First-principles data

formula; symmetry; case; functional; remark; result
CH3OH* → CH3* + OH* on C6H6-precovered Mo(110) (1.7 C6H6/nm²); -; periodic surface cell of 1.75 square nanometres; RPBE//rev-vdW-DF2; "the program warned about an electronic state; any barrier to entering the layer is left out"; apparent activation energy relative to the gas-phase reactant 0.99 eV
amorphous HfO2 loaded with 7.5 nm⁻² HBr, starting from the bare surface; -; recoil ejection of Br from the surface, kick along the outward normal to the Br atom, which has no covalent bonds to the surface and lies 2.23 Å below the highest atom, 1.19 nm² cell at 0 K, one trajectory after a recoil of 5.44 eV; r²SCAN molecular dynamics; a learned potential made the glass; "Br rise (t = 119.8 fs) 3.51 Å; Br rise (t = 142.3 fs) 4.02 Å; Br rise (t = 164.8 fs) 4.50 Å"
gas-phase proton-transfer reaction SiH3F + H2 → SiH4 + HF; -; -; transition-state theory with Eckart tunneling on CCSD(T)//ωB97X-D3(BJ); the same calculation in ωB97M-V missed its lab check on rates; "log₁₀ of the second-order rate constant (cm³ molecule⁻¹ s⁻¹) in the infinite-pressure limit at 100 °C -46.9; log₁₀ of the second-order rate constant (cm³ molecule⁻¹ s⁻¹) in the infinite-pressure limit at 200 °C -39.4; log₁₀ of the second-order rate constant (cm³ molecule⁻¹ s⁻¹) in the infinite-pressure limit at 300 °C -34.5; log₁₀ of the second-order rate constant (cm³ molecule⁻¹ s⁻¹) in the infinite-pressure limit at 400 °C -31.0"
N-on-C substitutional center near the interface of SiO2 with the polar basal planes of 4H-SiC; -; 1.5 Å from the SiO2/4H-SiC(0001) interface (Si face, interface 1), on the SiC side, site bonded to 4 Si; hybrid DFT (HSE06); one site in one model; "net spin magnetic moment in charge state -1 0.00 μB; d(N–Si), shortest bond of the N atom, q = -1 1.741 Å; IAO partial charge on N (charge state -1) -1.07 e"
aqueous Si-O scission with H3PO4 as the etching species (Si(OSiH3)F2-OSiH3 cluster for SiO2); -; plus 2 explicit H2O, etchant conc. 1 M, proceeding associatively; ωB97M-V/SMD//B3LYP-D4; this method missed its lab check; "reactant complex (RC) electronic energy relative to infinitely separated reactants -32.6 kJ/mol; relative electronic energy of TS1 (Si–O bond forming, separated reactants = 0) -38.8 kJ/mol; electronic energy of INT1 (adduct) relative to the isolated reactants -35.3 kJ/mol; E_el(TS2, H transfer) − E_el(separated reactants) -10.5 kJ/mol; electronic energy of the adduct intermediate IM2 with respect to the separated reactants -14.7 kJ/mol; electronic energy ΔE of the third TS (rupture of the Si–O bond) measured from the isolated reactants -4.8 kJ/mol"
Si-CH3-capped amorphous SiO2 with 4.1 groups per nm²; -; one impact of a neutral 25 eV H atom, incident along the normal, on a line that passes 0.98 Å from H 1.2 Å above the top and 1.54 Å from H 1.4 Å above the top, slab at 0 K, at the moment of the greatest force on the projectile; r²SCAN molecular dynamics; "one trajectory, not a mean; a learned potential made the glass"; "force acting on the projectile 29.7 eV/Å; r_NN(projectile–Si) 0.97 Å; kinetic energy of the projectile 13.88 eV"
tetragonal MoSi2 (molybdenum disilicide); I4/mmm, #139; decohesion at a (001) layer of aluminum atoms substituting for silicon, C11b, Al areal density 2.44 atoms/nm², i.e. 1 per 4 primitive cells of the cleavage plane, no net charge, cleavage between layers separated by 1.33 Å, symmetric Si termination; DFT (r2SCAN); -; "rigid decohesion energy at an opening of 2.2 Å 4.604 J/m2; unrelaxed cleavage energy at full separation 5.003 J/m2"
cubic Os-Al compound OsAl; Pm-3m, #221; freestanding 0.45 nm thick membrane with (100) surface orientation, made, 3-atomic-layer slab with two Al-terminated surfaces; DFT (r2SCAN); "the relaxation wasn't fully converged; magnetic here, unlike the bulk, perhaps spuriously"; "highest atom-resolved magnetic moment 0.17 μB; algebraically smallest magnetic moment on any atom (largest moment defined as positive) 0.04 μB; net magnetic moment per 3-atom cell (sum of atomic moments) 0.25 μB"
monoclinic zirconia; P2_1/c, #14; Si_Zr–Ti_Zr center, charge -1, spin 1/2, about C1 symmetry, nucleus: Zr with 7 O at 2.06 to 2.29 Å, 3.34 Å from the atom with the most spin; hybrid DFT (HSE06); "hardly checked against measurements for such a metal; the isotropic part is numerically unsure by about 3 MHz; the isotropic part lacks core polarization"; "⁹¹Zr hyperfine interaction tensor eigenvalue closest to zero -5.46 MHz; intermediate-magnitude principal value of the ⁹¹Zr hyperfine tensor -6.30 MHz; largest-magnitude principal value of the ⁹¹Zr hyperfine tensor -6.71 MHz"
In-Zn-O in the amorphous phase (In:Zn at. ratio 1:2); -; "O atom (bonded to 1 In and 2 Zn; 2.90 Å from the defect) at an O vacancy with one H 2.6 Å away (charge -1; as H on metal; the missing O was bonded to 2 In and 1 Zn; the metals nearest to the vacant site are Zn at 1.7 Å, In at 1.7 Å, In at 1.9 Å, In at 3.2 Å and Zn at 3.7 Å)"; LAK on r²SCAN geometries; "such values missed their lab check; a learned potential made the glass; metals trap two of the electrons, and in HSE06 such forms are almost never as stable as charge +1"; ¹⁷O quadrupole coupling C_Q (eQV_zz/h) 2.93 MHz
AlCpI adsorbed on Al/Cu-terminated η2-CuAl(001) (axes b < c < a); -; -; optB88-vdW//rev-vdW-DF2; "the same calculation in rev-vdW-DF2 missed its lab check; an adsorbate has partly split"; ΔE_form (ref. Al(s), CH4(g), HI(g), H2(g)) 3.26 eV
Zn2SnO4 (P4122), with 12.5% of Zn replaced by Ga (3.1 × 10^21 cm^-3); -; ordered neutral dopants, site CN = 6 (O neighbors), undoped-host lattice (r2SCAN), site sym. 2, w/o SOC; HSE06 on r²SCAN geometries; "not checked against measurements; another form is close in energy, and other methods may prefer it; the valence band edge is ill-defined"; "doping-induced shift of the lowest sublevel of the split valence band edge -1.001 eV; spectral weight of the lowest sublevel of the split valence band edge 15 %; doping-induced shift of the second-lowest VBM-derived level -0.095 eV; spectral weight in the next-to-lowest level arising from valence band edge splitting 51 %; third-lowest valence band edge sublevel shift on doping 0.052 eV; third-lowest split VB-edge level spectral weight 24 %"
the reaction CH3NH2* → CH3NH* + H* on Al-terminated D023-ZrAl3(110); -; -; harmonic transition-state theory on optB88-vdW//rev-vdW-DF2; "the same calculation in rev-vdW-DF2 missed its lab check on barriers; a stray imaginary mode, so a lower structure may lie near"; "log10 k_fwd (s⁻¹) at 200 °C 4.8; log10 k_fwd (s⁻¹) at 300 °C 6.3; log10 k_fwd (s⁻¹) at 400 °C 7.5; base-10 logarithm of the per-site reverse rate constant in s⁻¹ at 300 °C and unit coverages -1.6; log10 of the fraction of gas-phase collisions with the surface that lead to reaction at 300 °C -0.8"
reaction Ru(CH2CHCH2)2(cod)* → Ru(CH2CHCH2)(CH2CHCH)(cod)* + H* on Ru(0001) precovered with 7.5 CO per nm²; -; 1.59 nm² cell, cod: 1,5-cyclooctadiene; optB88-vdW//rev-vdW-DF2; the same calculation in rev-vdW-DF2 missed its lab check on clean surfaces' barriers; intrinsic activation energy of the surface step, from the adsorbed reactant 0.76 eV
amorphous phase of In-Ga-Zn-O with 1:1:2 cation stoichiometry; -; "O atom (neighbours Ga at 1.82 Å (which has 4 O), Ga at 1.91 Å (4 O), Zn at 1.99 Å (4 O); 3.55 Å from the defect) at interstitial H (charge -1; as H on metal; nearest metals Ga at 1.7 Å, In at 1.9 Å, Zn at 2.8 Å, Zn at 2.9 Å and Zn at 3.2 Å)"; LAK ΔSCF on r²SCAN geometries; "not checked against measurements; a learned potential made the glass; usually not the lowest form at this charge; without the cell's charged background, about 0.2 eV higher per unit of positive charge"; ΔBE(O 1s) relative to the O mean in the defect-free film 0.26 eV
amorphous In-Ga-Zn oxide (In:Ga:Zn = 2:3:1); -; "In atom (with a share of the trapped electrons; neighbours O at 2.15, 2.23, 2.23 and 2.38 Å; nearest metal Ga at 2.70 Å; 1.59 Å from the defect) at an O vacancy with one H 2.5 Å away (charge -1; as H on metal; the missing O was bonded to 2 In, 1 Ga and 1 Zn; the metals nearest to the vacant site are In at 1.6 Å, Ga at 1.7 Å, Zn at 2.3 Å, In at 2.6 Å and In at 3.5 Å)"; HSE06 ΔSCF on r²SCAN geometries; "not checked against measurements; a learned potential made the glass; metals trap two of the electrons, and in HSE06 such forms are almost never as stable as charge +1; without the cell's charged background, about 0.2 eV higher per unit of positive charge"; ΔBE(In 3d) relative to the In mean in the defect-free film -0.11 eV